DFT results

r2SCAN predicts that the (10-10) face of scandium(II) oxide (ScO) [No. 166] (9.5 Å thick) has a workfunction of 3.22 eV.

LDA gives the (10-11) surface of V7Co6 [R-3m] (11.9 Å film) (remark: doubtful: it includes the strain energy of another functional's geometry) an E_surf of 3.50 J m-2.

HSE06 gives W_Ti (12-fold site) in Ti6Ga2C [No. 123] (1 out of 24) a density of states within about 0.4 eV of the Fermi energy of 0.636 states/eV per atom.

mTASK gives Sn_Ga (next to 2 As and 2 P) in Ga3PAs2 [No. 21] (with 4.17% tin) a calculated maximum gap around the Fermi energy of 1.790 eV and a calculated ε(lowest unoccupied) − ε(highest occupied) of 0.000 eV.